First-principles data

When Ag6SnSb (Pmm2) is calculated with GAM (remark: doubtful: it includes the strain energy of another functional's geometry), the energy of mixing from Ag3Sn and Ag3Sb in the Pmmn structure is 1.456 meV/atom.